Simulation summary

Compound, Space group, System, Functional, Remark, Result
cubic InAl3P4, "P-43m, no. 215", phosphorus-on-indium antisite, DD-RSH-CAM, -, transition level above valence band (+2/+1) 1.42 eV; transition level below conduction band (+2/+1) 1.14 eV; transition level above valence band (+1/0) 1.75 eV; transition level below conduction band (+1/0) 0.81 eV; transition level above valence band (0/-1) 2.27 eV; transition level below conduction band (0/-1) 0.29 eV
tetragonal CdZnTe2, "P-4m2, no. 115", hydrogen interstitial, r2SCAN+rVV10 with HSE06 band edges, -, transition level above valence band (+1/-1) 0.96 eV; transition level below conduction band (+1/-1) 0.86 eV
rhombohedral Zn4TeSe3, "R3m, no. 160", "missing selenium atom, 3a site at (0, 0, 0.56)", r2SCAN+rVV10 with HSE06 band edges, further charges may be stable, transition level above valence band (+2/0) 0.45 eV; transition level below conduction band (+2/0) 1.07 eV; transition level above valence band (0/-2) 1.26 eV; transition level below conduction band (0/-2) 0.25 eV
cubic MgHg3S4, "P-43m, no. 215", sulfur-on-mercury antisite, r2SCAN+rVV10 with HSE06 band edges, -, transition level above valence band (0/-1) 1.25 eV; transition level below conduction band (0/-1) 0.12 eV; transition level above valence band (-1/-2) 1.31 eV; transition level below conduction band (-1/-2) 0.06 eV
langasite-type Ca3Al3NbSi2O14, -, phosphorus at the silicon position, hybrid DFT (HSE06), -, transition level above valence band (+1/0) 4.74 eV; transition level below conduction band (+1/0) 0.85 eV; transition level above valence band (0/-1) 5.40 eV; transition level below conduction band (0/-1) 0.20 eV
tetragonal CuGa3As2Te2, "P-4m2, no. 115", hydrogen interstitial, r2SCAN+rVV10 with HSE06 band edges, -, transition level above valence band (+1/-1) 0.41 eV; transition level below conduction band (+1/-1) 0.53 eV
rhombohedral ScInS2, "R-3m, no. 166", missing sulfur atom, r2SCAN with HSE06 band edges, -, transition level above valence band (+2/0) 0.59 eV; transition level below conduction band (+2/0) 0.24 eV
tetragonal Ga4Sb3As, "I-42m, no. 121", magnesium at the gallium position, hybrid DFT (HSE06), -, transition level above valence band (0/-1) 0.02 eV; transition level below conduction band (0/-1) 0.85 eV
chalcopyrite MgSiP2, "I-42d, no. 122", missing silicon atom, r2SCAN with HSE06 band edges, -, transition level above valence band (+2/+1) 0.81 eV; transition level below conduction band (+2/+1) 1.19 eV; transition level above valence band (+1/0) 0.98 eV; transition level below conduction band (+1/0) 1.02 eV
hexagonal Bi3(TeO6)(BO3), "P6_3, no. 173", missing tellurium atom, hybrid DFT (HSE06), -, transition level above valence band (+4/+3) 0.20 eV; transition level below conduction band (+4/+3) 3.83 eV; transition level above valence band (-1/-2) 1.57 eV; transition level below conduction band (-1/-2) 2.46 eV; transition level above valence band (-2/-4) 1.90 eV; transition level below conduction band (-2/-4) 2.13 eV
zinc-blende ZnS, "F-43m, no. 216", complex of sodium at the zinc position and a missing zinc atom, DFT (r2SCAN), Na_Zn–v_Zn can rearrange into a lower defect, transition level above valence band (-1/-3) 1.29 eV
RbNaZn2P2, P-3m1, Zn on Na's site, hybrid DFT (HSE06), further charges may be stable, transition level above valence band (+1/-1) 1.09 eV; transition level below conduction band (+1/-1) 0.53 eV
alpha-quartz GeO2, -, complex of aluminum at the germanium position and hafnium at the germanium position, PBE0, -, transition level above valence band (0/-1) 2.09 eV
Na6CdCl8, Fm-3m, interstitial H, r2SCAN with HSE06 band edges, -, transition level above valence band (+1/0) 3.29 eV; transition level below conduction band (+1/0) 2.31 eV
orthorhombic KTaP2O6(P2O7), "P2_12_12_1, no. 19", thulium at the potassium position, r2SCAN with HSE06 band edges, further charges may be stable; 4f levels left out, transition level above valence band (+2/+1) 3.79 eV; transition level below conduction band (+2/+1) 1.65 eV
triclinic C18H12Lu2O14, "P-1, no. 2", "missing oxygen atom, Wyckoff position 2i (0.36, 0.55, 0.33)", DD-RSH-CAM, further charges may be stable, transition level above valence band (+2/0) 2.78 eV; transition level below conduction band (+2/0) 3.11 eV